First-principles data

At the r²SCAN+rVV10 level, a surface Ni atom (bonded to 6 Al and 3 Ni, and to S of the adsorbate; 0.2 Å below the adsorbate-free surface's top heavy atom) beside reacted SOCl2 (split into OS (on Al and Ni) and 2 × Cl (on Al and Ni)) on bare NiAl(110) (coverage 1.08 per nm²) (remark: other products may be lower) shows a shortest Ni–Al bond length of 2.36 Å, a longest Ni–Al bond length of 2.75 Å, a shortest Ni–Ni bond of 2.67 Å, an upper end of the Ni–Ni bond-length range of 2.86 Å and a surface–adsorbate Ni–S bond length of 2.17 Å.